Computed values

1. intermetallic Ca$_{2}$LaCu$_{4}$Ga$_{2}$ (space group No. 12), neutral Ga vacancy defect (Vac$_{\mathrm{Ga}}$), 27 atoms/cell: TM density of states within about 0.4 eV of the Fermi level 0.606 states/eV per atom
2. zirconium titanium tungsten silicide (ZrTiW$_{2}$Si$_{8}$) (space group No. 21): MS2 density of states within about 0.4 eV of the Fermi level 0.300 states/eV per atom
3. strontium ruthenium iron oxide (Sr$_{4}$RuFe$_{3}$O$_{12}$) (space group No. 123), neutral Sr vacancy defect (Vac$_{\mathrm{Sr}}$), 40 atoms/cell: r2SCAN density of states within about 0.4 eV of the Fermi level 0.229 states/eV per atom, spin polarisation near the Fermi level 53.75 %, net spin moment of the cell 29.88 μB, largest spin moment on one atom 3.507 μB
4. cesium rubidium scandium fluoride (Cs$_{2}$RbScF$_{6}$) (space group No. 225): rSCAN (remark: doubtful: it includes the strain energy of another functional's geometry) formation energy -3.6 eV per atom
5. cinnabar-type HgSe (space group No. 154): optB88-vdW computed widest gap near the Fermi level 0.297 eV, computed gap between filled and empty levels 0.297 eV [expt.: HgSe (F-43m): band gap = 0.0 eV (zero-gap material)]
6. Ta2N (space group P-31m), (11-20) surface, 5.3 Å film: r2SCAN+SOC work function 3.9 eV
7. zirconium titanium nitride (ZrTiN) (space group No. 12), (0 1 0) facet, 9.5 Å slab: r2SCAN work function 3.1 eV
8. Y4S3O4 (space group Amm2), N substituting for O (site 2 of 3), 1 in 12: CAM-B3LYP computed gap between filled and empty levels 3.049 eV, net spin moment of the cell 1 μB, largest spin moment on one atom 0.753 μB
9. Fe4Pt5Pd (space group P4/mmm): MS-B86bl (remark: doubtful: it includes the strain energy of another functional's geometry) formation energy -0.3 eV per atom
10. potassium copper sulfide (KCuS) (space group No. 62), (0 0 1) facet, 12.4 Å slab: PBEsol electron affinity 2.6 eV
11. thallium zirconium sulfide (Tl$_{4}$ZrS$_{4}$) (space group No. 12), substitutional Zn on the Tl site (Zn$_{\mathrm{Tl}}$) (4-fold site), 1/12 substitution: HSE06 (remark: doubtful: the k-mesh, or the interpolation on it, may be too coarse) computed widest gap near the Fermi level 1.554 eV, computed gap between filled and empty levels 0.035 eV, net spin moment of the cell 1 μB, largest spin moment on one atom 0.129 μB
12. rubidium lithium chloride (RbLiCl$_{2}$) (space group No. 63), (1 0 0) facet, 4.1 Å slab: PBEsol surface energy 0.2 J/m²
13. hafnium tungsten palladium silicide (HfW$_{3}$Pd$_{4}$Si$_{4}$) (space group No. 6): SevenNet-0 (machine-learned potential) shear modulus (Hill average) 33.44 GPa, Young's modulus (Hill average) 95.07 GPa, highest zone-centre vibration of the computed cell 358.6 cm⁻¹, Poisson's ratio (Hill average) 0.421, longitudinal speed of sound in a polycrystal 4.580 km/s, transverse speed of sound in a polycrystal 1.687 km/s
14. intermetallic ScZr$_{2}$Al (space group No. 123): rev-vdW-DF2 (remark: doubtful: it includes the strain energy of another functional's geometry) formation energy -0.3 eV per atom
15. Ti2NbCo3 (space group Imma): MS-PBEl density of states within about 0.4 eV of the Fermi level 0.721 states/eV per atom
16. V$_{2}$MgO$_{2}$F$_{8}$ (space group No. 12): rVV10 shear modulus (Hill average) 9.41 GPa, Young's modulus (Hill average) 25.00 GPa, Poisson's ratio (Hill average) 0.329